[MACE-MPA-0 (machine-learned potential)] Li2TaNbO6 (space group Fm-3m) (remark: without LO-TO splitting): highest optical phonon frequency at Γ = 957 1/cm
[EAM (force field)] Fe4PtPdNi2 (space group Pmm2) (remark: without LO-TO splitting): highest optical phonon frequency at Γ = 266 1/cm
[PET-OMat-S (machine-learned potential)] Hf3NbO8 (space group P2/m) (remark: without LO-TO splitting): highest optical phonon frequency at Γ = 765 1/cm
[MACE-MPA-0 (machine-learned potential)] InSnTe2 (space group P4/mmm), -0.5% biaxial strain in the (001) plane (remark: without LO-TO splitting): highest optical phonon frequency at Γ = 80 1/cm